Computed values

crystal & space group & case & method & remark & result \\
\hline
ZrTiCoGe & Pmc21 & - & PET-OMat-S (machine-learned potential) & - & volume per atom 16 Å³/atom \\
Ca2Mg3Au2Ga & Cm & (010) surface, 10.9 Å film & SOGGA & doubtful & DOS near EF (about ±0.2 eV) 0.569 states/eV per atom \\
CsK2YbP2O8 & P-3m1 & substitutional N on the O site (site 1 of 2), substitution level 1/16 & r2SCAN meta-GGA & 4f levels left out; 4f moments left out & total spin magnetic moment of the cell 1.001 μ_B; highest spin magnetic moment among all atomic sites 0.565 μ_B \\
Cd6Te5Se & I222 & - & HSE06 hybrid DFT & - & calculated bandgap energy 0.9 eV \\
cadmium oxide (CdO) & Pm-3n & (001)-oriented surface, thickness t = 11.4 Å & N12 & - & ionization potential 5.2 eV \\
Pb4Cd2S3Se3(010) slab & C2/m & thickness t = 18.5 Å & HSE06 hybrid DFT & - & conduction band minimum below the vacuum level 3.6 eV \\
NiAuSn2(100) slab & Pmmn & thickness t = 3.8 Å & DFT (PBEsol) & - & surface energy σ 0.8 J/m² \\
SrCo3Rh2P2 & Cm & - & r2SCAN meta-GGA & - & shear sound speed (polycrystalline) 3.128 km s⁻¹; Debye characteristic temperature from elastic data 427.6 K \\
Y2GeCl2 & R-3m & - & rVV10 & - & bulk modulus K 31 GPa \\
YSc3GeBiTe2 & Pm & - & PET-MAD-S 1.6 (machine-learned potential) & - & formation energy -1.2 eV/atom \\
Ni4Al(001) slab & I4/m & thickness t = 5.3 Å & DFT-LDA & doubtful: it includes the strain energy of another functional's geometry & surface energy σ 2.8 J/m² \\
LaAg2O4 & I41/a & neutral interstitial He, 28-atom supercell & r2SCAN meta-GGA & - & max. displacement of host atoms 0.177 angstrom \\
Ac2Cu2O5 & C2/m & - & HISS & - & calculated bandgap energy 0.0 eV \\
Ba3TaSn2O9 & P2/m & neutral O vacancy (site 4 of 4), 30-atom cell, chemical potentials of the pure elements & DFT (PBEsol) & - & energy of formation 3.0 eV \\
SnGe3SeTe3 & Pm & Pb substituting for Sn, 1 in 4 & HSE06 hybrid DFT & - & calculated largest spacing between adjacent energy levels near the Fermi level 0.729 eV; calculated gap between the highest occupied and lowest unoccupied levels 0.729 eV \\
CaLa6Te8 & I4/mmm & neutral Ca self-interstitial, 30-atom supercell & HSE06 hybrid DFT & - & DOS near EF (about ±0.4 eV) 0.418 states/eV per atom \\